Relaxed structures from a DFT study of GeTe (R3m); polar rhombohedral structure, in compression along [2-1-10]

They can include metastable forms, forms that only their symmetry keeps from distorting, and reference structures, such as a clean host or a free molecule. Many lattices were held, and may come from another functional.

The crystal (GeTe), relaxed in r2SCAN with its compressive strain held at 0.8% and its other strains free:
{"group": "Cm", "cell": {"a": 7.272, "b": 4.156, "c": 4.431, "beta": 123.53}, "sites": [["Ge", "2a", 0.2327, 0, 0.6961], ["Te", "2a", 0.2673, 0.5, 0.3039]]}

The crystal (GeTe), relaxed in r2SCAN with its compressive strain held at 2% and its other strains free:
{"group": "Cm", "cell": {"a": 7.305, "b": 4.106, "c": 4.478, "beta": 124.02}, "sites": [["Ge", "2a", 0.2658, 0.5, 0.3042], ["Te", "2a", 0.2342, 0, 0.6958]]}

The crystal (GeTe), relaxed in r2SCAN with its compressive strain held at 4% and its other strains free:
{"group": "Cm", "cell": {"a": 7.378, "b": 4.022, "c": 4.577, "beta": 124.99}, "sites": [["Ge", "2a", 0.2628, 0.5, 0.305], ["Te", "2a", 0.2372, 0, 0.695]]}

The crystal (GeTe), relaxed in r2SCAN with its compressive strain held at 6% and its other strains free:
{"group": "Cm", "cell": {"a": 7.562, "b": 3.938, "c": 4.706, "beta": 127.3}, "sites": [["Ge", "2a", 0.254, 0.5, 0.3023], ["Te", "2a", 0.246, 0, 0.6977]]}

The crystal (GeTe), relaxed in r2SCAN with its compressive strain held at 8% and its other strains free:
{"group": "Cm", "cell": {"a": 7.712, "b": 3.855, "c": 4.831, "beta": 128.71}, "sites": [["Ge", "2a", 0.2501, 0.5, 0.302], ["Te", "2a", 0.2499, 0, 0.698]]}

The crystal (GeTe), relaxed in r2SCAN with its compressive strain held at 10% and its other strains free:
{"group": "Cm", "cell": {"a": 7.798, "b": 3.771, "c": 4.959, "beta": 129.44}, "sites": [["Ge", "2a", 0.25, 0.5, 0.3054], ["Te", "2a", 0.25, 0, 0.6946]]}

The crystal (GeTe), relaxed in r2SCAN with its compressive strain held at 12% and its other strains free:
{"group": "Cm", "cell": {"a": 7.872, "b": 3.687, "c": 5.081, "beta": 130.11}, "sites": [["Ge", "2a", 0.2502, 0.5, 0.3085], ["Te", "2a", 0.2498, 0, 0.6915]]}

The crystal (GeTe), relaxed in r2SCAN with its compressive strain held at 14% and its other strains free:
{"group": "Cm", "cell": {"a": 7.938, "b": 3.603, "c": 5.186, "beta": 130.67}, "sites": [["Ge", "2a", 0.2499, 0.5, 0.1893], ["Te", "2a", 0.2501, 0, 0.8107]]}

The crystal (GeTe), relaxed in r2SCAN with its compressive strain held at 16% and its other strains free:
{"group": "Cm", "cell": {"a": 7.961, "b": 3.519, "c": 5.264, "beta": 130.91}, "sites": [["Ge", "2a", 0.2489, 0.5, 0.1873], ["Te", "2a", 0.2511, 0, 0.8127]]}

The crystal (GeTe), relaxed in r2SCAN with its compressive strain held at 18% and its other strains free:
{"group": "Cm", "cell": {"a": 8.0, "b": 3.436, "c": 5.34, "beta": 131.37}, "sites": [["Ge", "2a", 0.2483, 0.5, 0.1866], ["Te", "2a", 0.2517, 0, 0.8134]]}

The crystal (GeTe), relaxed in r2SCAN with its compressive strain held at 20% and its other strains free:
{"group": "Cm", "cell": {"a": 8.014, "b": 3.352, "c": 5.381, "beta": 132.05}, "sites": [["Ge", "2a", 0.2499, 0.5, 0.196], ["Te", "2a", 0.2501, 0, 0.804]]}

The crystal (GeTe), relaxed in r2SCAN with its compressive strain held at 19.5% and its other strains free:
{"group": "Cm", "cell": {"a": 8.039, "b": 3.373, "c": 5.388, "beta": 132.02}, "sites": [["Ge", "2a", 0.2501, 0.5, 0.309], ["Te", "2a", 0.2499, 0, 0.691]]}

The crystal (GeTe), relaxed in r2SCAN with its compressive strain held at 19% and its other strains free:
{"group": "Cm", "cell": {"a": 8.044, "b": 3.394, "c": 5.38, "beta": 131.93}, "sites": [["Ge", "2a", 0.25, 0.5, 0.1895], ["Te", "2a", 0.25, 0, 0.8105]]}

The crystal (GeTe), relaxed in PBEsol with its compressive strain held at 0.8% and its other strains free:
{"group": "Cm", "cell": {"a": 7.226, "b": 4.131, "c": 4.249, "beta": 124.78}, "sites": [["Ge", "2a", 0.2392, 0, 0.7172], ["Te", "2a", 0.2608, 0.5, 0.2828]]}

The crystal (GeTe), relaxed in PBEsol with its compressive strain held at 2% and its other strains free:
{"group": "Cm", "cell": {"a": 7.251, "b": 4.081, "c": 4.29, "beta": 125.14}, "sites": [["Ge", "2a", 0.2407, 0, 0.7161], ["Te", "2a", 0.2593, 0.5, 0.2839]]}

The crystal (GeTe), relaxed in PBEsol with its compressive strain held at 4% and its other strains free:
{"group": "Cm", "cell": {"a": 7.32, "b": 3.998, "c": 4.358, "beta": 126.07}, "sites": [["Ge", "2a", 0.2466, 0, 0.7186], ["Te", "2a", 0.2534, 0.5, 0.2814]]}

The crystal (GeTe), relaxed in PBEsol with its compressive strain held at 6% and its other strains free:
{"group": "Imm2", "cell": {"a": 3.914, "b": 5.915, "c": 4.429}, "sites": [["Ge", "2a", 0, 0, 0.53], ["Te", "2b", 0, 0.5, 0.47]]}

The crystal (GeTe), relaxed in PBEsol with its compressive strain held at 8% and its other strains free:
{"group": "Cm", "cell": {"a": 7.435, "b": 3.831, "c": 4.503, "beta": 127.24}, "sites": [["Ge", "2a", 0.2499, 0, 0.7184], ["Te", "2a", 0.2501, 0.5, 0.2816]]}

The crystal (GeTe), relaxed in PBEsol with its compressive strain held at 10% and its other strains free:
{"group": "Cm", "cell": {"a": 7.483, "b": 3.748, "c": 4.583, "beta": 127.72}, "sites": [["Ge", "2a", 0.2496, 0.5, 0.216], ["Te", "2a", 0.2504, 0, 0.784]]}

The crystal (GeTe), relaxed in PBEsol with its compressive strain held at 12% and its other strains free:
{"group": "Cm", "cell": {"a": 7.523, "b": 3.665, "c": 4.658, "beta": 128.12}, "sites": [["Ge", "2a", 0.249, 0.5, 0.2141], ["Te", "2a", 0.251, 0, 0.7859]]}

The crystal (GeTe), relaxed in PBEsol with its compressive strain held at 14% and its other strains free:
{"group": "Cm", "cell": {"a": 7.565, "b": 3.581, "c": 4.724, "beta": 128.52}, "sites": [["Ge", "2a", 0.2493, 0.5, 0.2134], ["Te", "2a", 0.2507, 0, 0.7866]]}

The crystal (GeTe), relaxed in PBEsol with its compressive strain held at 16% and its other strains free:
{"group": "Cm", "cell": {"a": 7.536, "b": 3.498, "c": 4.721, "beta": 128.75}, "sites": [["Ge", "2a", 0.2497, 0, 0.7315], ["Te", "2a", 0.2503, 0.5, 0.2685]]}

The crystal (GeTe), relaxed in PBEsol with its compressive strain held at 15.5% and its other strains free:
{"group": "Cm", "cell": {"a": 7.537, "b": 3.519, "c": 4.705, "beta": 128.61}, "sites": [["Ge", "2a", 0.2499, 0, 0.7263], ["Te", "2a", 0.2501, 0.5, 0.2737]]}

The crystal (GeTe), relaxed in PBEsol with its compressive strain held at 15% and its other strains free:
{"group": "Cm", "cell": {"a": 7.564, "b": 3.54, "c": 4.73, "beta": 128.66}, "sites": [["Ge", "2a", 0.25, 0.5, 0.2173], ["Te", "2a", 0.25, 0, 0.7827]]}

The crystal (GeTe), relaxed in PBEsol with its compressive strain held at 15.25% and its other strains free:
{"group": "Cm", "cell": {"a": 7.561, "b": 3.529, "c": 4.728, "beta": 128.67}, "sites": [["Ge", "2a", 0.2499, 0, 0.7193], ["Te", "2a", 0.2501, 0.5, 0.2807]]}

The crystal (GeTe), relaxed in PBEsol with its compressive strain held at 14.79% and its other strains free:
{"group": "Cm", "cell": {"a": 7.564, "b": 3.548, "c": 4.725, "beta": 128.62}, "sites": [["Ge", "2a", 0.2499, 0, 0.7167], ["Te", "2a", 0.2501, 0.5, 0.2833]]}

The crystal (GeTe), relaxed in RPBE with its compressive strain held at 0.8% and its other strains free:
{"group": "Cm", "cell": {"a": 7.394, "b": 4.227, "c": 4.533, "beta": 123.22}, "sites": [["Ge", "2a", 0.2314, 0, 0.6935], ["Te", "2a", 0.2686, 0.5, 0.3065]]}

The crystal (GeTe), relaxed in RPBE with its compressive strain held at 2% and its other strains free:
{"group": "Cm", "cell": {"a": 7.422, "b": 4.175, "c": 4.592, "beta": 123.65}, "sites": [["Ge", "2a", 0.2673, 0.5, 0.3073], ["Te", "2a", 0.2327, 0, 0.6927]]}

The crystal (GeTe), relaxed in RPBE with its compressive strain held at 4% and its other strains free:
{"group": "Cm", "cell": {"a": 7.48, "b": 4.09, "c": 4.696, "beta": 124.49}, "sites": [["Ge", "2a", 0.2651, 0.5, 0.3087], ["Te", "2a", 0.2349, 0, 0.6913]]}

The crystal (GeTe), relaxed in RPBE with its compressive strain held at 6% and its other strains free:
{"group": "Cm", "cell": {"a": 7.59, "b": 4.005, "c": 4.855, "beta": 125.98}, "sites": [["Ge", "2a", 0.2609, 0.5, 0.3107], ["Te", "2a", 0.2391, 0, 0.6893]]}

The crystal (GeTe), relaxed in RPBE with its compressive strain held at 8% and its other strains free:
{"group": "Cm", "cell": {"a": 7.885, "b": 3.92, "c": 5.015, "beta": 129.22}, "sites": [["Ge", "2a", 0.2508, 0.5, 0.3068], ["Te", "2a", 0.2492, 0, 0.6932]]}

The crystal (GeTe), relaxed in RPBE with its compressive strain held at 7% and its other strains free:
{"group": "Cm", "cell": {"a": 7.819, "b": 3.962, "c": 4.932, "beta": 128.64}, "sites": [["Ge", "2a", 0.2513, 0.5, 0.3047], ["Te", "2a", 0.2487, 0, 0.6953]]}

The crystal (GeTe), relaxed in RPBE with its compressive strain held at 6.5% and its other strains free:
{"group": "Cm", "cell": {"a": 7.682, "b": 3.984, "c": 4.889, "beta": 127.17}, "sites": [["Ge", "2a", 0.2567, 0.5, 0.3082], ["Te", "2a", 0.2433, 0, 0.6918]]}

The crystal (GeTe), relaxed in RPBE with its compressive strain held at 7.5% and its other strains free:
{"group": "Cm", "cell": {"a": 7.871, "b": 3.941, "c": 4.975, "beta": 129.1}, "sites": [["Ge", "2a", 0.2503, 0.5, 0.305], ["Te", "2a", 0.2497, 0, 0.695]]}

The crystal (GeTe), relaxed in RPBE with its compressive strain held at 10% and its other strains free:
{"group": "Cm", "cell": {"a": 7.982, "b": 3.835, "c": 5.163, "beta": 130.06}, "sites": [["Ge", "2a", 0.2493, 0.5, 0.1895], ["Te", "2a", 0.2507, 0, 0.8105]]}

The crystal (GeTe), relaxed in RPBE with its compressive strain held at 12% and its other strains free:
{"group": "Cm", "cell": {"a": 8.086, "b": 3.749, "c": 5.302, "beta": 130.9}, "sites": [["Ge", "2a", 0.2499, 0.5, 0.1868], ["Te", "2a", 0.2501, 0, 0.8132]]}

The crystal (GeTe), relaxed in RPBE with its compressive strain held at 14% and its other strains free:
{"group": "Cm", "cell": {"a": 8.141, "b": 3.664, "c": 5.417, "beta": 131.37}, "sites": [["Ge", "2a", 0.2496, 0.5, 0.1842], ["Te", "2a", 0.2504, 0, 0.8158]]}

The crystal (GeTe), relaxed in RPBE with its compressive strain held at 16% and its other strains free:
{"group": "Cm", "cell": {"a": 8.183, "b": 3.579, "c": 5.498, "beta": 131.73}, "sites": [["Ge", "2a", 0.2496, 0.5, 0.1832], ["Te", "2a", 0.2504, 0, 0.8168]]}

The crystal (GeTe), relaxed in RPBE with its compressive strain held at 18% and its other strains free:
{"group": "Cm", "cell": {"a": 8.222, "b": 3.494, "c": 5.56, "beta": 132.22}, "sites": [["Ge", "2a", 0.2496, 0.5, 0.1843], ["Te", "2a", 0.2504, 0, 0.8157]]}

The crystal (GeTe), relaxed in RPBE with its compressive strain held at 20% and its other strains free:
{"group": "Cm", "cell": {"a": 8.17, "b": 3.409, "c": 5.512, "beta": 132.33}, "sites": [["Ge", "2a", 0.2498, 0.5, 0.1959], ["Te", "2a", 0.2502, 0, 0.8041]]}

The crystal (GeTe), relaxed in RPBE with its compressive strain held at 19.5% and its other strains free:
{"group": "Cm", "cell": {"a": 8.226, "b": 3.43, "c": 5.601, "beta": 132.65}, "sites": [["Ge", "2a", 0.2504, 0.5, 0.3128], ["Te", "2a", 0.2496, 0, 0.6872]]}

The crystal (GeTe), relaxed in RPBE with its compressive strain held at 19% and its other strains free:
{"group": "Cm", "cell": {"a": 8.243, "b": 3.451, "c": 5.591, "beta": 132.66}, "sites": [["Ge", "2a", 0.2501, 0.5, 0.1862], ["Te", "2a", 0.2499, 0, 0.8138]]}
